| crystal | space group | case | theory | remark | result |
|---|---|---|---|---|---|
| amorphous In-Zn oxide (In:Zn = 1:3) | - | O atom (bonded to 1 In and 3 Zn; 2.46 Å from the defect) at interstitial H (charge +1; as a hydroxyl; nearest metals Zn at 2.4 Å, Zn at 2.4 Å, Zn at 2.5 Å, Zn at 2.9 Å and Zn at 2.9 Å) | r2SCAN meta-GGA | such values missed their lab check; a learned potential made the glass | quadrupole coupling C_Q of ¹⁷O -1.13 MHz; field-gradient asymmetry η 0.66 |
| bulk iridium | Fm-3m | etch reaction Ir(s) + 2 HCl(g) + 2 CO(g) → IrCl2(CO)2(g) + H2(g) | rev-vdW-DF2//r2SCAN+rVV10 | only r2SCAN+rVV10 has a lab check's verdict; a structure isn't fully relaxed | overall reaction energy per atom removed -0.38 eV |
| second intermediate in the aqueous cleavage of the Ge-O bond of Ge(OH)3-OGe(OH)3 (a cluster model of GeO2) by HF2⁻ with NH4⁺ | - | 3 further explicit waters, etchant at 1 mol/L, its parts already together, associative path; at this point: adduct | ωB97M-V/SMD//B3LYP-D4 | - | Ge-O Wiberg bond order (bond to the leaving group) 0.39; intrinsic atomic orbital charge on the central Ge 1.78 e; intrinsic atomic orbital charge on the leaving O -0.81 e; Ge-F Wiberg bond order (new bond) 0.52 |
| Al₃Zr | I4/mmm | D0_23 structure, 0.2 at.% excess Al | PBEsol + dilute-defect thermodynamics | the same calculation in r2SCAN missed its lab check on diffusion in compounds | effective activation energy at 300 °C of diffusion by the Al vacancy, formation plus migration (in the basal plane) 3.03 eV; effective activation energy at 300 °C of diffusion by the Zr vacancy, formation plus migration (in the basal plane) 3.62 eV; effective activation energy at 300 °C of diffusion by the Zr antisite-vacancy pair, formation plus migration (in the basal plane) 6.65 eV; effective activation energy at 300 °C of diffusion by the Al interstitial, formation plus migration (in the basal plane) 2.60 eV; effective activation energy at 300 °C of diffusion by the Zr interstitial, formation plus migration (in the basal plane) 6.84 eV |
| interstitial H in amorphous In-Ga-Zn oxide (In:Ga:Zn = 3:1:1) | - | charge -1, with H bonded to In at 1.86 Å, In at 1.93 Å, and 2.51 Å from the nearest O | r2SCAN meta-GGA | a learned potential made the glass; this method's wavenumbers just missed their lab check | highest harmonic wavenumber of H 1442 cm-1; Bader charge of H -0.43 e |
| pristine NiAl (110) facet | - | Si atom (bonded to 2 Cl, and to 2 Ni of the surface) of intact adsorbed SiCl2, adsorbate coverage of 1.08 per nm² | RPBE ΔSCF on r2SCAN+rVV10 geometries | its lab check passed, but had no case like this | core-level Si 2p3/2 binding energy (from the Fermi level, calibrated to one measured line) 100.50 eV |
| HCOOH adsorbed on bare amorphous InGaZnO4 | - | coverage 0.86 per nm², intact | r2SCAN+rVV10 | one small patch, and a learned potential made the glass; at best metastable, as a reacted form is lower in r2SCAN+rVV10 | shortest bond from adsorbate O to surface Zn 2.01 Å; shortest hydrogen bond (O-H···O, from the adsorbate's H to the acceptor) 1.61 Å; largest change in C-O bond length on adsorption -0.059 Å; largest change in O-H bond length on adsorption 0.059 Å; largest change in C-H bond length on adsorption -0.004 Å |
| gas-phase reaction AuMe(CO) → AuMe + CO | - | - | ωB97M(2)//PBE0-D3(BJ) | this method missed its lab check | bond dissociation enthalpy at 298 K 142.5 kJ/mol |
| amorphous multicomponent oxide with In, Ga and Zn cations in a mole ratio of 10:1:1 | - | O atom (bonded to 4 In; 3.85 Å from the defect) at an O vacancy holding two H (charge +2; as one H on metal and a hydroxyl; the missing O was bonded to 3 In; nearest metals In at 1.8 Å, In at 2.3 Å, In at 2.3 Å, In at 3.2 Å and In at 3.6 Å) | r2SCAN meta-GGA | not checked against measurements; a learned potential made the glass; without the cell's charged background, about 0.2 eV higher per unit of positive charge; with the core hole its sign may differ | initial-state O 1s binding-energy shift (relative to its element's mean in the defect-free film) 0.11 eV; initial-state O 1s binding-energy shift (relative to the same atom without the defect) 0.51 eV |
| formation of [ReO₂(O₂)(OH)(H₂O)] and H₂O from [ReO₃(OH)(H₂O)] and H₂O₂ in aqueous solution | - | ligand, in any protonation state: peroxide | PBE0-D3(BJ)/SMD//B3LYP-D4 with no outer waters | not checked against measurements, and ωB97M-V/SMD's mean absolute error on binding constants is 8.1 log units | log10 of the equilibrium constant at 25 °C -4.0 |
| gas-phase reaction Al(N(CH3)2)2(iPr-amd) → Al(CH3CH(CH2)NC(CH3)NCH(CH3)CH3)(N(CH3)2) + HN(CH3)2 | - | iPr-amd: N,N'-diisopropylacetamidinate | r2SCAN-D4//PBE0-D3(BJ) | the same calculation in ωB97M-V missed its lab check on main-group barriers; the saddle lies below the separated products | activation enthalpy at 298 K (one step) 203.5 kJ/mol |
| cleavage of chlorine from surface-bound SiClCH₃, with SiCH₃ and Cl both staying adsorbed, on tetragonal WSi₂(112) terminated by silicon | - | - | harmonic transition-state theory on RPBE//rev-vdW-DF2 | - | log10 of the forward rate constant in s⁻¹ (200 °C) 9.1; log10 of the forward rate constant in s⁻¹ (300 °C) 9.7; log10 of the forward rate constant in s⁻¹ (400 °C) 10.1; log10 of the backward rate constant in s⁻¹ (300 °C, per site at unit coverages) 6.0 |